{"formula": "reaction Ta(N(CH3)2)2* + H* → Ta(N(CH3)2)* + HN(CH3)2* on Si-terminated TaSi2(10-12)", "xc": "harmonic transition-state theory on optB88-vdW//rev-vdW-DF2", "remark": "the same calculation in rev-vdW-DF2 missed its lab check on barriers", "lg(kf/s⁻¹) at 200 °C, site-normalised, unit coverages": 1.1, "lg(kf/s⁻¹) at 300 °C, site-normalised, unit coverages": 3.4, "lg(kf/s⁻¹) at 400 °C, site-normalised, unit coverages": 5.0, "log10 of the backward rate constant in site⁻¹ s⁻¹ at 300 °C and unit coverages": 7.2}